DFT results

Q: What does HSE give for GeSn3 (space group Pmmn)?
A: The density of states within about 0.2 eV of the Fermi level is 0.020 states/eV per atom.

Q: What does r²SCAN give for PbTi3O7 (space group P21/m) (-1.5% uniaxial strain along [010])?
A: The longest distance from Ti to its first shell of neighbours is 2.297 Å and the mean transverse strain is 0.582 %.

Q: What does r²SCAN give for InGaAl4As4P2 (space group Cm, monoclinic) (cell parameters taken from InGaAl4Sb4P2)?
A: The median energy of the optical transitions is 4.043 eV.

Task: estimate the GGA-PBEsol result for Na2CdSnSe4 (space group I-4, tetragonal).
Answer: hole mass (harmonic mean over directions) 0.473 m_e

Task: estimate the optB88-vdW result for SnSeTe (space group P21/m) (remark: doubtful: it includes the strain energy of another functional's geometry).
Answer: formation energy -0.23 eV per atom

Task: estimate the r²SCAN result for ordered ZrSi1.5Ge0.5 (space group Amm2, orthorhombic).
Answer: density of states within about 0.2 eV of the Fermi level 0.229 states/eV per atom

Task: estimate the GGA-PBEsol result for Zr2Sn (space group P63/mmc, hexagonal).
Answer: density of states within about 0.2 eV of the Fermi level 0.454 states/eV per atom, shear modulus (Hill average) 58.96 GPa, Young's modulus (Hill average) 151.4 GPa, elastic constant C11 207.1 GPa, elastic constant C12 96.46 GPa and elastic constant C13 50.27 GPa

Task: estimate the HSE result for CuNbO3 (space group R-3, rhombohedral) (remark: doubtful: it includes the strain energy of another functional's geometry).
Answer: formation energy -2.00 eV per atom

Q: What does GGA-PBEsol give for UNi4Al (space group F-43m, cubic) (remark: without LO-TO splitting)?
A: The highest zone-center phonon is 382 cm⁻¹.

Task: estimate the PET-MAD-S 1.6 (machine-learned potential) result for HfZn3Ga3 (space group R-3m, rhombohedral) ((0001) in-plane biaxial strain of -0.5%).
Answer: energy relative to the unstrained cell 0.566 meV/atom and mean in-plane stress, positive in tension -1.036 GPa

Task: estimate the mBJ result for Ag2Bi2ZrO4Se2 (space group I4/mmm) (+1.5% biaxial strain in the (001) plane, other dimensions held).
Answer: electron effective mass 0.28 electron masses

Task: estimate the HSE result for A-type dicerium trioxide ((11-20) in-plane biaxial strain of -1.5%).
Answer: magnetic moment 0.40 μB per atom

Task: estimate the r²SCAN result for Na4HgP2 (space group R-3m) (+1.5% uniaxial strain along [0001], other dimensions held) (remark: doubtful).
Answer: electron effective mass 0.24 electron masses

Task: estimate the HSE result for Rh2Cu7 (space group P-31m, trigonal).
Answer: formation energy -0.02 eV per atom

Q: What does r²SCANh give for La2PbZrO6 (space group R3, rhombohedral)?
A: The onset of strong absorption (10 per μm) is 4.269 eV, the reflectance at 589 nm is 14.13 %, the refractive index at 589 nm is 2.205, the extinction coefficient at 589 nm is 0.000, the refractive index at 193 nm is 2.805 and the extinction coefficient at 193 nm is 1.183.

Task: estimate the PET-MAD-S 1.6 (machine-learned potential) result for In2Al5Sb6As (space group R3m, rhombohedral) (-4.5% biaxial strain parallel to (0001), zero out-of-plane strain).
Answer: energy relative to the unstrained cell 49.28 meV/atom and mean in-plane stress, positive in tension -6.430 GPa